Calculated properties

PBEsol gives KAc2OsSe6 in Fm-3m a mean atomic volume of 26.8 Å³ per atom.
MACE-MPA-0 (machine-learned potential) predicts that Ca2BiI in Imma has a mean atomic volume of 35.7 Å³ per atom.
PET-MAD-S 1.6 (machine-learned potential) gives In3Ga4BSb8 in P3m1 (-1.2% uniaxial deformation along [11-20]) a mean atomic volume of 29.6 Å³ per atom.
PBEsol gives PbGeTe6 in P4/mmm (under biaxial strain of +1.6% in the (110) plane) a mean atomic volume of 30.7 Å³ per atom.